Formula & Space group & System & Functional & Remark & Result \\
\hline
AsSeCl & - & neutral $\mathrm{As_{Se}}$ center in a sheet, 36-atom cell & PBEsol & doubtful: the moment doesn't fit the electron count, so bands are partly filled on this k-mesh & net magnetic moment of the simulation cell (spin only) 0.511 Bohr magnetons; maximum site-projected spin moment 0.034 Bohr magnetons \\
CsCl-type CaHg & Pm-3m & (110) surface, 15.8 Å film & rev-vdW-DF2 & - & E$_{vac}$ − E$_{F}$ 3.31 eV \\
L21 AlCo$_{2}$Ti & - & $\mathrm{Pt_{Co}}$ center, 1 in 16 & PBEsol & - & substitution energy -0.51 eV \\
Zr$_{3}$CN$_{2}$ & P$\bar{6}$m2 & neutral $\mathrm{C_{i}}$ center, 36-atom cell & HSE12s & - & DOS near E$_{F}$ (about ±0.4 eV) 0.229 states/eV per atom \\
ZrNi6Ge6 & P-31m & Ga substituting for Ge (site 2 of 3), 1 in 18 & PET-OMAD-S (machine-learned potential) & - & substitution energy -0.26 eV \\
PoHgSe$_{2}$ & C2/m & - & HSE06+D3 & - & calculated minimum direct band gap 1.160 eV; reciprocal of the direction-averaged inverse hole effective mass 0.500 m₀ \\
AlZn$_{4}$Pd$_{3}$La$_{2}$ & P$\bar{4}$m2 & neutral $\mathrm{V_{Pd}}$ center (5-fold site), 30-atom cell & HSE06 & - & DOS near E$_{F}$ (about ±0.4 eV) 0.450 states/eV per atom \\
AlRh$_{2}$Ta & I4/mmm & neutral $\mathrm{Al_{Rh}}$ center, 32-atom cell & PBEsol & - & DOS near E$_{F}$ (about ±0.4 eV) 0.535 states/eV per atom \\
MoV$_{2}$Ge$_{6}$ (001) & C222 & 13.2 Å film & HSE06 & - & DOS near E$_{F}$ (about ±0.2 eV) 0.246 states/eV per atom; spin polarization around the Fermi energy -51.71 %; maximum site-projected spin moment 2.411 Bohr magnetons \\
Zn$_{4}$LaMg$_{2}$ (100) & I4/mmm & 6.9 Å film & HSE06 & doubtful: it includes the strain energy of another functional's geometry & surface energy 1.07 J m⁻² \\
Al$_{8}$C$_{3}$N$_{4}$ & R$\bar{3}$m & $\mathrm{Cu_{Al}}$ center (next to 1 C and 3 N), 1 in 24 & PET-OMat-S (machine-learned potential) & - & substitution energy 4.50 eV \\
YCu4P2 & P42/mnm & (001) surface, 7.5 Å film & PBEsol & - & surface energy 1.41 J m⁻² \\
Hf$_{6}$CN & P$\bar{3}$1c & $\mathrm{Cl_{C}}$ center, 16.7% Cl & r2SCAN & - & DOS near E$_{F}$ (about ±0.4 eV) 0.564 states/eV per atom \\
BiSr$_{2}$SbO$_{2}$S$_{3}$ & Cm & - & r2SCAN & - & volume 22.4 Å³ per atom \\
Rb2PdI6 & Fm-3m & Ba substituting for Rb, 1 in 8 & HSE06 & - & calculated largest spacing between adjacent energy levels near the Fermi level 0.439 eV; calculated HOMO-LUMO gap 0.000 eV \\
HfSc$_{3}$Mg$_{2}$ & P4/mmm & - & PBEsol & - & calculated E$_{gap}$ 0.00 eV \\
Ca2Rh & I4/mcm & (100) surface, 10.4 Å film & r2SCAN & - & surface energy 0.53 J m⁻² \\
PbAgCe & P6$_{3}$mc & - & PBEsol & - & a 4.849 Å; unit cell dimension c 7.411 Å; mass per unit volume 10.02 g/cm3; mean nearest-neighbor separation 2.960 Å; minimum nearest-neighbour distance 2.864 Å \\
rock-salt ScN & Fm-3m & neutral C interstitial, 32-atom cell & PBEsol & - & displacement d$_{max}$ of the most displaced host atom 0.574 Å \\
AgRhMg$_{5}$ & P4/mmm & $\mathrm{Ni_{Rh}}$ center, 1 in 4 & r2SCAN & - & a 4.532 Å; unit cell dimension c 6.666 Å; average distance from the dopant site to its 8 nearest neighbors 2.661 Å; ΔV/V (per-atom volumes) -0.377 % \\
Cu$_{3}$La & P6$_{3}$/mmc & - & PET-OMat-S (machine-learned potential) & - & B$_{0}$ 73 GPa \\
beta-Mn-type Al$_{2}$Mo$_{3}$C & - & $\mathrm{Hg_{Al}}$ center, 1 in 8 & r2SCAN & - & DOS near E$_{F}$ (about ±0.4 eV) 0.597 states/eV per atom \\
AlCu$_{2}$Ta & P4/mmm & neutral $\mathrm{V_{Al}}$ center, 32-atom cell, from the pure elements & r2SCAN & - & formation enthalpy 2.05 eV \\
Pd$_{2}$LaF$_{8}$ & C2/m & $\mathrm{Rh_{Pd}}$ center, 1 in 6 & r2SCAN+rVV10 & - & net magnetic moment of the simulation cell (spin only) 0.002 Bohr magnetons; maximum site-projected spin moment 0.412 Bohr magnetons \\